First-principles data

When TiNbO4 [I41md] is calculated with r²SCAN+U, the shear modulus is 92.6 GPa, the Young's modulus of elasticity is 242 GPa, the Poisson's ratio is 0.30, the D_calc is 4.97 g/cm³, the bulk modulus −V(∂P/∂V) is 205 GPa and the elastic anisotropy (universal index) is 1.4. When orthorhombic CsH3FPO4 [Pbca] is calculated with r²SCAN, the E(VB) − E(VB−1) is 0.00 eV. When trigonal BiHgAs [P3m1] is calculated with r²SCAN+rVV10, the Hg-5d N(EF) per eV per Hg atom is 0.007, the Bi-6s N(EF) per eV per Bi atom is 0.033, the Bi-6p N(EF) per eV per Bi atom is 0.27, the As-4s N(EF) per eV per As atom is 0.024 and the As-4p N(EF) per eV per As atom is 0.32. When tetragonal YbCs2IBrCl2 [I4mm] is calculated with r²SCAN+rVV10, the electron occupation of the 5p subshell per cesium atom is 6.0, the occupied Cs 5p band center relative to the valence band maximum is -10.55 eV, the electron occupation of the 5d subshell per ytterbium atom is 1.2, the electron occupation of the 4f subshell per ytterbium atom is 13.9, the occupied Yb 4f band center relative to the valence band maximum is -0.07 eV and the electron occupation of the 5p subshell per iodine atom is 5.6. When Na2Ce3Br8 [P1] is calculated with r²SCAN+U, the magnetic moment per atom is 0.46 μB per atom. We ran r²SCAN+rVV10 on C11H11N3S2 [P-1] and found that its C11 is 18.0 GPa, its C12 is 8.4 GPa, its C13 is 9.8 GPa, its C22 is 24.6 GPa, its C23 is 12.1 GPa and its C33 is 21.5 GPa. When tetragonal Ir9NiMn2 [P4/mmm] is calculated with r²SCAN, the EFG Vzz (Mn) is -0.93 ×10²¹ V/m², the quadrupole asymmetry parameter for manganese is 0.00, the unsigned quadrupole coupling constant (QCC) of Mn is 7.43 MHz, the highest Mn NQR frequency is 2.23 MHz, the EFG Vzz (Ni) is 0.92 ×10²¹ V/m² and the quadrupole asymmetry parameter for nickel is 0.00. We ran r²SCAN on orthorhombic KGdCO3F2 [Fddd] and found that its magnetic moment per atom is 0.88 μB per atom. We ran r²SCAN+U on triclinic CrFeLi4O6 [P1] and found that its ΔE to next VB (same spin) is 0.09 eV. We ran HSE06 on monoclinic ScLiAs2O7 [C2] and found that its calculated electronic band gap is 5.90 eV. When triclinic Mo4O11 [P1] is calculated with r²SCAN+U, the ΔE to next VB (same spin) is 0.08 eV. We ran r²SCAN on monoclinic CoHf2Si2 [C2/m] and found that its B0 is 174 GPa. We ran r²SCAN+U+rVV10 on orthorhombic vanadium(IV) fluoride (VF4) [Cmmm] and found that its μ0M is 0.19 T. We ran r²SCAN on tetragonal Al2FeMn [P4/mmm] and found that its unscreened Drude plasma energy is 3.22 eV, its lowest plasmon energy is 17.70 eV, its opaque-surface solar absorptance α_sol is 45 %, its T_vis of a 10 nm film is 22 %, its width of the energy range where the principal components of Re ε differ in sign is 0.00 eV and its average imaginary part of the interband relative permittivity (800–2500 nm) is 34. We ran HSE06 on monoclinic dipotassium tetrathionate (KS2O3) [Cc] and found that its calculated electronic band gap is 5.12 eV. When hexagonal SnNb4C2S [P-6m2] is calculated with r²SCAN, the formation energy per atom is -0.72 eV/atom.